Calculated properties

- MoAl5 (P6_322), holes in the valence band: HSE06 with spin–orbit coupling thermoelectric power at 600 K and a carrier density of 1e+18 cm⁻³ 5 uV/K, thermoelectric power at 600 K and a carrier density of 1e+19 cm⁻³ 5 uV/K, thermoelectric power at 600 K and a carrier density of 1e+20 cm⁻³ 5 uV/K
- Y2CoSi2 (C2/m): r2SCAN with spin–orbit coupling magnetocrystalline anisotropy constant 0.24 MJ/m³, magnetic anisotropy energy (MAE) 0.14 meV per magnetic atom
- BaSi2O5 (C2/c), at T = 300 K: r2SCAN κ_L 1.4 W/m·K, isotopically pure lattice thermal conductivity 1.4 W/m·K, κ_L at 100 nm grain size 1.3 W/m·K, phonon thermal diffusivity D_ph 0.79 mm²/s, C_v-weighted anharmonic phonon linewidth as % of frequency 3.6
- V7Al (R-3m): r2SCAN with spin–orbit coupling magnetocrystalline anisotropy constant 0.0099 MJ/m³, magnetic anisotropy energy (MAE) 0.0010 meV per magnetic atom
- ScTa6Cl18 (R-3): r2SCAN electron effective mass for density of states calculations 12 mₑ, effective density of states in the conduction band at room temperature 1.1e+21 per cm³, m_h* (DOS) 10 mₑ, effective density of states in the valence band at room temperature 8e+20 per cm³
- Rb6CuF12 (R-3): r2SCAN shifted to the HSE06 gap energy at which direct absorption first reaches 1 per micrometre 3.05 eV, calculated absorption threshold measured from the band-gap energy 0.03 eV, ideal solar cell efficiency η (thickness L = 0.5 μm, direct absorption) 1.8 %
- ZrCoCuIn (F-43m): r2SCAN with spin–orbit coupling magnetocrystalline anisotropy constant -0.052 MJ/m³, magnetic anisotropy energy (MAE) -0.021 meV per magnetic atom
- Y3TaO7 (C2221), Gd on Y's site, site 4a at -0.03 0 0, in the growth that favours it most: r2SCAN with HSE06 band edges (remark: Its formation energy is below zero at every Fermi level, so either the crystal takes up this defect in bulk, or a competing phase that would limit it isn't listed) E_form (E_F at midgap) -0.11 eV
- LaCo2Al (P63/mmc): r2SCAN with spin–orbit coupling m_orb(La) for M ∥ c 0.007 μB, m_orb(Al) for M ∥ c -0.003 μB, orbital moment of La for a-axis magnetisation -0.015 μB, orbital moment of Al for a-axis magnetisation 0.002 μB
- CuNb13O33 (C2/m), antisite Cu on the Nb sublattice, Wyckoff 4i, at 0.14 0 0.97 in direct coordinates: r2SCAN with HSE06 band edges (remark: further charges may be stable; By its imaginary polar vibration the perfect crystal would distort at 0 K, and these numbers are for the undistorted form) (2-/3-) level relative to the valence band maximum 0.16 eV
- FeP4 (C222_1), mobile electrons: HSE06 with spin–orbit coupling maximum PF/τ at room temperature with a Seebeck coefficient of at least 100 μV/K in magnitude 8.9 ×10¹⁰ W/(m K² s)
- Co5IrTe12 (C2/m), Ir-193 Mossbauer data: r2SCAN+rVV10 quadrupole splitting (QS) at the Ir site 0.11 mm/s
- Nb21S8(110) on top of SrMg(100): r2SCAN+rVV10 (remark: the work of separation and contact potential missed their lab checks) contact potential difference 0.38 eV
- Ti2VIn (P4/mmm): r2SCAN with spin–orbit coupling orbital moment of Ti for a-axis magnetisation -0.008 μB
- CaNiP4O12 (C2/c), at 300 K: r2SCAN+U median MFP of heat-carrying phonons 19 nm, median relaxation time of heat-carrying phonons 6.8 ps
- WMo2Se6 (P3m1), holes in the valence band: HSE06 with spin–orbit coupling maximum PF/τ at room temperature 3.6 ×10¹⁰ W/(m K² s), maximum PF/τ at 600 K 11 ×10¹⁰ W/(m K² s), maximum PF/τ at 900 K 23 ×10¹⁰ W/(m K² s)